Relaxed structures from a DFT study of N2O adsorbed on Ir(111) precovered with 1.9 (MeCp) per nm²

They can include metastable forms and reference structures, such as a clean host or a free molecule. Learned potentials proposed many of the starting structures, and made any amorphous part.

A slab (C18H21Ir150N2O), relaxed in rev-vdW-DF2 with the first 100 atoms held:
192
Lattice="13.643 0 0 -6.8215 11.8152 0 0 0 27.5" pbc="T T F"
Ir 1.364 0.788 6
Ir 4.093 0.788 6
Ir 6.821 0.788 6
Ir 9.55 0.788 6
Ir 12.279 0.788 6
Ir 0 3.151 6
Ir 2.729 3.151 6
Ir 5.457 3.151 6
Ir 8.186 3.151 6
Ir 10.914 3.151 6
Ir -1.364 5.514 6
Ir 1.364 5.514 6
Ir 4.093 5.514 6
Ir 6.822 5.514 6
Ir 9.55 5.514 6
Ir -2.729 7.877 6
Ir 0 7.877 6
Ir 2.729 7.877 6
Ir 5.457 7.877 6
Ir 8.186 7.877 6
Ir -4.093 10.24 6
Ir -1.364 10.24 6
Ir 1.364 10.24 6
Ir 4.093 10.24 6
Ir 6.822 10.24 6
Ir 0 0 8.228
Ir 2.729 0 8.228
Ir 5.457 0 8.228
Ir 8.186 0 8.228
Ir 10.914 0 8.228
Ir -1.364 2.363 8.228
Ir 1.364 2.363 8.228
Ir 4.093 2.363 8.228
Ir 6.822 2.363 8.228
Ir 9.55 2.363 8.228
Ir -2.729 4.726 8.228
Ir 0 4.726 8.228
Ir 2.729 4.726 8.228
Ir 5.457 4.726 8.228
Ir 8.186 4.726 8.228
Ir -4.093 7.089 8.228
Ir -1.364 7.089 8.228
Ir 1.364 7.089 8.228
Ir 4.093 7.089 8.228
Ir 6.821 7.089 8.228
Ir -5.457 9.452 8.228
Ir -2.729 9.452 8.228
Ir 0 9.452 8.228
Ir 2.729 9.452 8.228
Ir 5.457 9.452 8.228
Ir 0 1.575 10.456
Ir 2.729 1.575 10.456
Ir 5.457 1.575 10.456
Ir 8.186 1.575 10.456
Ir 10.914 1.575 10.456
Ir -1.364 3.938 10.456
Ir 1.364 3.938 10.456
Ir 4.093 3.938 10.456
Ir 6.822 3.938 10.456
Ir 9.55 3.938 10.456
Ir -2.729 6.301 10.456
Ir 0 6.301 10.456
Ir 2.729 6.301 10.456
Ir 5.457 6.301 10.456
Ir 8.186 6.301 10.456
Ir -4.093 8.665 10.456
Ir -1.364 8.665 10.456
Ir 1.364 8.665 10.456
Ir 4.093 8.665 10.456
Ir 6.821 8.665 10.456
Ir -5.457 11.027 10.456
Ir -2.729 11.027 10.456
Ir 0 11.027 10.456
Ir 2.729 11.027 10.456
Ir 5.457 11.027 10.456
Ir 1.364 0.788 12.684
Ir 4.093 0.788 12.684
Ir 6.821 0.788 12.684
Ir 9.55 0.788 12.684
Ir 12.279 0.788 12.684
Ir 0 3.151 12.684
Ir 2.729 3.151 12.684
Ir 5.457 3.151 12.684
Ir 8.186 3.151 12.684
Ir 10.914 3.151 12.684
Ir -1.364 5.514 12.684
Ir 1.364 5.514 12.684
Ir 4.093 5.514 12.684
Ir 6.822 5.514 12.684
Ir 9.55 5.514 12.684
Ir -2.729 7.877 12.684
Ir 0 7.877 12.684
Ir 2.729 7.877 12.684
Ir 5.457 7.877 12.684
Ir 8.186 7.877 12.684
Ir -4.093 10.24 12.684
Ir -1.364 10.24 12.684
Ir 1.364 10.24 12.684
Ir 4.093 10.24 12.684
Ir 6.822 10.24 12.684
Ir -0.002 0.008 14.906
Ir 10.913 0.012 14.91
Ir -1.368 2.367 14.912
Ir 1.353 2.358 14.905
Ir 4.089 2.363 14.891
Ir 6.821 2.363 14.89
Ir 9.567 2.356 14.904
Ir -2.714 4.721 14.912
Ir -0.012 4.723 14.912
Ir 2.721 4.74 14.914
Ir 5.451 4.739 14.898
Ir 8.188 4.728 14.893
Ir -4.097 7.107 14.914
Ir -1.365 7.095 14.903
Ir 1.379 7.083 14.911
Ir 4.088 7.093 14.913
Ir 6.814 7.093 14.897
Ir -5.448 9.444 14.909
Ir -0.009 9.447 14.905
Ir 2.744 9.443 14.91
Ir -2.734 9.453 14.912
Ir 5.442 9.452 14.915
Ir -4.084 11.806 14.902
Ir -1.382 11.809 14.909
Ir 1.367 11.812 14.894
Ir 9.509 3.953 17.044
Ir -5.479 11.043 17.044
Ir 2.736 1.59 17.065
Ir 5.46 1.6 17.079
Ir 8.164 1.572 17.069
Ir 1.38 3.938 17.06
Ir 4.093 3.901 17.056
Ir 6.826 3.932 17.073
Ir -2.731 6.29 17.053
Ir -0.011 6.311 17.067
Ir 5.484 6.285 17.145
Ir 8.174 6.283 17.07
Ir 1.34 8.685 17.05
Ir 6.828 8.673 17.051
Ir 0.027 11.049 17.055
Ir 2.704 11.04 17.073
Ir 5.459 11.017 17.059
Ir 0.022 1.56 17.166
Ir -1.341 8.653 17.155
Ir 10.887 1.562 17.272
Ir -1.359 3.969 17.269
Ir 2.715 6.28 17.268
Ir -4.117 8.645 17.274
Ir 4.097 8.686 17.277
Ir -2.719 11.058 17.263
C -0.491 1.857 19.219
C 5.018 6.56 19.209
C -1.843 8.939 19.211
C 11.753 1.304 19.265
C 10.797 2.378 19.304
C -0.689 3.347 19.26
C -2.092 3.663 19.304
C 3.631 5.984 19.255
C 2.653 7.036 19.313
C 4.791 8.046 19.262
C 3.383 8.336 19.316
C -3.24 8.38 19.259
C -4.203 9.45 19.307
C -2.05 10.428 19.254
C -3.452 10.737 19.304
H 11.562 0.315 19.686
H 9.799 2.311 19.738
H 0.088 3.995 19.671
H -2.51 4.568 19.747
H 3.464 4.979 19.651
H -3.425 7.387 19.676
H 5.557 8.707 19.675
H -1.281 11.086 19.662
H -3.861 11.644 19.748
H 1.667 6.934 19.766
H 2.959 9.232 19.767
H -5.194 9.366 19.755
H 6.136 4.902 20.048
H 7.015 6.445 20.04
H 0.574 0.191 20.098
H 1.49 1.722 20.087
H -0.746 7.283 20.076
H 0.136 8.832 20.08
C 0.489 1.282 20.222
C 6.024 5.988 20.188
C -0.855 8.371 20.211
N 2.215 11.393 20.749
N 8.121 0.249 20.773
O 7.164 0.953 20.78
H 5.699 6.179 21.229
H -1.197 8.563 21.246
H 0.152 1.49 21.256

A slab (C18H21Ir150N2O), relaxed in rev-vdW-DF2 with the first 100 atoms held:
192
Lattice="13.643 0 0 -6.8215 11.8152 0 0 0 30" pbc="T T F"
Ir 1.364 0.788 6
Ir 4.093 0.788 6
Ir 6.821 0.788 6
Ir 9.55 0.788 6
Ir 12.279 0.788 6
Ir 0 3.151 6
Ir 2.729 3.151 6
Ir 5.457 3.151 6
Ir 8.186 3.151 6
Ir 10.914 3.151 6
Ir -1.364 5.514 6
Ir 1.364 5.514 6
Ir 4.093 5.514 6
Ir 6.822 5.514 6
Ir 9.55 5.514 6
Ir -2.729 7.877 6
Ir 0 7.877 6
Ir 2.729 7.877 6
Ir 5.457 7.877 6
Ir 8.186 7.877 6
Ir -4.093 10.24 6
Ir -1.364 10.24 6
Ir 1.364 10.24 6
Ir 4.093 10.24 6
Ir 6.822 10.24 6
Ir 0 0 8.228
Ir 2.729 0 8.228
Ir 5.457 0 8.228
Ir 8.186 0 8.228
Ir 10.914 0 8.228
Ir -1.364 2.363 8.228
Ir 1.364 2.363 8.228
Ir 4.093 2.363 8.228
Ir 6.822 2.363 8.228
Ir 9.55 2.363 8.228
Ir -2.729 4.726 8.228
Ir 0 4.726 8.228
Ir 2.729 4.726 8.228
Ir 5.457 4.726 8.228
Ir 8.186 4.726 8.228
Ir -4.093 7.089 8.228
Ir -1.364 7.089 8.228
Ir 1.364 7.089 8.228
Ir 4.093 7.089 8.228
Ir 6.821 7.089 8.228
Ir -5.457 9.452 8.228
Ir -2.729 9.452 8.228
Ir 0 9.452 8.228
Ir 2.729 9.452 8.228
Ir 5.457 9.452 8.228
Ir 0 1.575 10.456
Ir 2.729 1.575 10.456
Ir 5.457 1.575 10.456
Ir 8.186 1.575 10.456
Ir 10.914 1.575 10.456
Ir -1.364 3.938 10.456
Ir 1.364 3.938 10.456
Ir 4.093 3.938 10.456
Ir 6.822 3.938 10.456
Ir 9.55 3.938 10.456
Ir -2.729 6.301 10.456
Ir 0 6.301 10.456
Ir 2.729 6.301 10.456
Ir 5.457 6.301 10.456
Ir 8.186 6.301 10.456
Ir -4.093 8.665 10.456
Ir -1.364 8.665 10.456
Ir 1.364 8.665 10.456
Ir 4.093 8.665 10.456
Ir 6.821 8.665 10.456
Ir -5.457 11.027 10.456
Ir -2.729 11.027 10.456
Ir 0 11.027 10.456
Ir 2.729 11.027 10.456
Ir 5.457 11.027 10.456
Ir 1.364 0.788 12.684
Ir 4.093 0.788 12.684
Ir 6.821 0.788 12.684
Ir 9.55 0.788 12.684
Ir 12.279 0.788 12.684
Ir 0 3.151 12.684
Ir 2.729 3.151 12.684
Ir 5.457 3.151 12.684
Ir 8.186 3.151 12.684
Ir 10.914 3.151 12.684
Ir -1.364 5.514 12.684
Ir 1.364 5.514 12.684
Ir 4.093 5.514 12.684
Ir 6.822 5.514 12.684
Ir 9.55 5.514 12.684
Ir -2.729 7.877 12.684
Ir 0 7.877 12.684
Ir 2.729 7.877 12.684
Ir 5.457 7.877 12.684
Ir 8.186 7.877 12.684
Ir -4.093 10.24 12.684
Ir -1.364 10.24 12.684
Ir 1.364 10.24 12.684
Ir 4.093 10.24 12.684
Ir 6.822 10.24 12.684
Ir -0.002 0.008 14.907
Ir 10.913 0.012 14.909
Ir -1.367 2.367 14.912
Ir 1.354 2.358 14.906
Ir 4.089 2.363 14.891
Ir 6.821 2.363 14.892
Ir 9.567 2.356 14.905
Ir -2.715 4.721 14.912
Ir -0.012 4.723 14.913
Ir 2.721 4.74 14.914
Ir 5.451 4.739 14.898
Ir 8.188 4.728 14.894
Ir -4.097 7.107 14.914
Ir -1.365 7.094 14.903
Ir 1.379 7.083 14.91
Ir 4.088 7.093 14.913
Ir 6.814 7.093 14.898
Ir -5.448 9.445 14.909
Ir -0.009 9.447 14.905
Ir 2.744 9.443 14.91
Ir -2.734 9.453 14.911
Ir 5.442 9.452 14.914
Ir -4.083 11.805 14.903
Ir -1.381 11.809 14.909
Ir 1.367 11.813 14.894
Ir 9.509 3.953 17.044
Ir 1.34 8.684 17.048
Ir -5.478 11.043 17.044
Ir 2.737 1.59 17.065
Ir 5.46 1.6 17.081
Ir 8.164 1.571 17.071
Ir 1.38 3.938 17.061
Ir 4.094 3.902 17.056
Ir 6.825 3.933 17.074
Ir -2.731 6.29 17.053
Ir -0.011 6.309 17.067
Ir 5.484 6.286 17.147
Ir 8.174 6.283 17.071
Ir 6.828 8.673 17.052
Ir 0.028 11.05 17.055
Ir 2.704 11.04 17.072
Ir 5.459 11.017 17.058
Ir 0.022 1.562 17.166
Ir -1.343 8.65 17.153
Ir 10.887 1.559 17.272
Ir -1.362 3.968 17.272
Ir 2.714 6.281 17.27
Ir -4.118 8.647 17.276
Ir 4.096 8.688 17.278
Ir -2.717 11.058 17.264
C -0.491 1.858 19.22
C 5.014 6.57 19.211
C -1.842 8.927 19.21
C 11.756 1.298 19.266
C 10.79 2.364 19.307
C -0.701 3.348 19.263
C -2.106 3.654 19.305
C 3.627 5.995 19.258
C 2.648 7.047 19.313
C 4.788 8.056 19.261
C 3.379 8.347 19.313
C -3.244 8.381 19.259
C -4.196 9.459 19.308
C -2.035 10.417 19.254
C -3.434 10.74 19.307
H 11.574 0.305 19.683
H 9.792 2.279 19.74
H 0.07 4 19.68
H -2.528 4.556 19.75
H 3.461 4.992 19.657
H -3.436 7.39 19.68
H 5.554 8.717 19.675
H -1.252 11.064 19.657
H 1.663 6.944 19.766
H 2.95 9.244 19.761
H -5.188 9.383 19.756
H -3.836 11.649 19.752
H 7.012 6.459 20.042
H 0.592 0.197 20.085
H 1.494 1.736 20.079
H 6.134 4.916 20.054
H -0.753 7.259 20.061
H 0.133 8.807 20.085
C 0.498 1.286 20.216
C 6.022 6.002 20.191
C -0.859 8.346 20.207
H 5.697 6.196 21.231
H -1.203 8.528 21.243
H 0.167 1.481 21.255
N -2.074 3.716 22.734
N 11.527 2.603 22.954
O 11.485 1.436 23.181

A slab (C18H21Ir150), relaxed in rev-vdW-DF2 with the first 100 atoms held:
189
Lattice="13.643 0 0 -6.8215 11.8152 0 0 0 27.5" pbc="T T F"
Ir 1.364 0.788 6
Ir 4.093 0.788 6
Ir 6.821 0.788 6
Ir 9.55 0.788 6
Ir 12.279 0.788 6
Ir 0 3.151 6
Ir 2.729 3.151 6
Ir 5.457 3.151 6
Ir 8.186 3.151 6
Ir 10.914 3.151 6
Ir -1.364 5.514 6
Ir 1.364 5.514 6
Ir 4.093 5.514 6
Ir 6.822 5.514 6
Ir 9.55 5.514 6
Ir -2.729 7.877 6
Ir 0 7.877 6
Ir 2.729 7.877 6
Ir 5.457 7.877 6
Ir 8.186 7.877 6
Ir -4.093 10.24 6
Ir -1.364 10.24 6
Ir 1.364 10.24 6
Ir 4.093 10.24 6
Ir 6.822 10.24 6
Ir 0 0 8.228
Ir 2.729 0 8.228
Ir 5.457 0 8.228
Ir 8.186 0 8.228
Ir 10.914 0 8.228
Ir -1.364 2.363 8.228
Ir 1.364 2.363 8.228
Ir 4.093 2.363 8.228
Ir 6.822 2.363 8.228
Ir 9.55 2.363 8.228
Ir -2.729 4.726 8.228
Ir 0 4.726 8.228
Ir 2.729 4.726 8.228
Ir 5.457 4.726 8.228
Ir 8.186 4.726 8.228
Ir -4.093 7.089 8.228
Ir -1.364 7.089 8.228
Ir 1.364 7.089 8.228
Ir 4.093 7.089 8.228
Ir 6.821 7.089 8.228
Ir -5.457 9.452 8.228
Ir -2.729 9.452 8.228
Ir 0 9.452 8.228
Ir 2.729 9.452 8.228
Ir 5.457 9.452 8.228
Ir 0 1.575 10.456
Ir 2.729 1.575 10.456
Ir 5.457 1.575 10.456
Ir 8.186 1.575 10.456
Ir 10.914 1.575 10.456
Ir -1.364 3.938 10.456
Ir 1.364 3.938 10.456
Ir 4.093 3.938 10.456
Ir 6.822 3.938 10.456
Ir 9.55 3.938 10.456
Ir -2.729 6.301 10.456
Ir 0 6.301 10.456
Ir 2.729 6.301 10.456
Ir 5.457 6.301 10.456
Ir 8.186 6.301 10.456
Ir -4.093 8.665 10.456
Ir -1.364 8.665 10.456
Ir 1.364 8.665 10.456
Ir 4.093 8.665 10.456
Ir 6.821 8.665 10.456
Ir -5.457 11.027 10.456
Ir -2.729 11.027 10.456
Ir 0 11.027 10.456
Ir 2.729 11.027 10.456
Ir 5.457 11.027 10.456
Ir 1.364 0.788 12.684
Ir 4.093 0.788 12.684
Ir 6.821 0.788 12.684
Ir 9.55 0.788 12.684
Ir 12.279 0.788 12.684
Ir 0 3.151 12.684
Ir 2.729 3.151 12.684
Ir 5.457 3.151 12.684
Ir 8.186 3.151 12.684
Ir 10.914 3.151 12.684
Ir -1.364 5.514 12.684
Ir 1.364 5.514 12.684
Ir 4.093 5.514 12.684
Ir 6.822 5.514 12.684
Ir 9.55 5.514 12.684
Ir -2.729 7.877 12.684
Ir 0 7.877 12.684
Ir 2.729 7.877 12.684
Ir 5.457 7.877 12.684
Ir 8.186 7.877 12.684
Ir -4.093 10.24 12.684
Ir -1.364 10.24 12.684
Ir 1.364 10.24 12.684
Ir 4.093 10.24 12.684
Ir 6.822 10.24 12.684
Ir -0.003 0.013 14.913
Ir 2.727 0.011 14.905
Ir 8.182 0.004 14.912
Ir -1.353 2.353 14.911
Ir 1.359 2.364 14.912
Ir 4.086 2.361 14.905
Ir 6.833 2.359 14.909
Ir 9.532 2.357 14.914
Ir 0.015 4.715 14.905
Ir 2.718 4.722 14.908
Ir 5.45 4.739 14.915
Ir 8.179 4.731 14.897
Ir 10.913 4.723 14.893
Ir -1.365 7.089 14.892
Ir 1.368 7.089 14.893
Ir 4.108 7.081 14.909
Ir 6.816 7.092 14.914
Ir 9.536 7.088 14.898
Ir 5.47 9.443 14.91
Ir -2.731 9.456 14.891
Ir -0.003 9.47 14.91
Ir 2.728 9.462 14.905
Ir 8.169 9.451 14.914
Ir -1.351 11.812 14.902
Ir 4.088 11.813 14.902
Ir 5.433 1.586 17.044
Ir -1.397 3.966 17.044
Ir 4.063 8.676 17.049
Ir 10.923 1.584 17.053
Ir 4.103 3.942 17.057
Ir 6.818 3.928 17.051
Ir 9.56 3.958 17.071
Ir -2.722 6.301 17.074
Ir -0.007 6.323 17.07
Ir 2.705 6.316 17.071
Ir 8.213 6.287 17.148
Ir -1.385 8.649 17.08
Ir 1.359 8.629 17.055
Ir -4.061 8.682 17.056
Ir -5.449 11.014 17.06
Ir -2.737 11.014 17.065
Ir 5.444 11.033 17.067
Ir 2.752 1.562 17.166
Ir 2.752 11.016 17.154
Ir -0.024 1.558 17.272
Ir 8.188 1.605 17.276
Ir 1.365 3.969 17.267
Ir 5.439 6.286 17.277
Ir 6.832 8.687 17.271
Ir -0.02 11.002 17.263
C 2.24 1.859 19.218
C 7.733 6.553 19.211
C 2.261 11.311 19.21
C 8.852 0.982 19.259
C 0.845 1.297 19.262
C 7.441 1.264 19.309
C -0.12 2.363 19.306
C 2.029 3.348 19.261
C 0.625 3.653 19.305
C 6.334 6.003 19.261
C 5.376 7.075 19.313
C 7.535 8.043 19.258
C 6.133 8.36 19.313
C 0.876 10.729 19.253
C -0.106 11.778 19.306
H 0.666 0.303 19.679
H 9.612 1.646 19.68
H -1.114 2.279 19.748
H 2.8 4.002 19.674
H 0.201 4.559 19.74
H 6.148 5.008 19.674
H 8.319 8.69 19.658
H 0.708 9.727 19.655
H 7.008 2.16 19.756
H 4.385 6.995 19.762
H 5.726 9.264 19.765
H -1.094 11.668 19.751
H 8.831 4.882 20.045
H 3.337 0.204 20.084
H 4.216 1.756 20.093
H 9.726 6.416 20.053
H 3.354 9.663 20.087
H 4.249 11.206 20.062
C 3.226 1.292 20.22
C 8.73 5.969 20.192
C 3.256 10.753 20.208
H 8.401 6.155 21.232
H 2.924 10.96 21.244
H 2.881 1.483 21.254
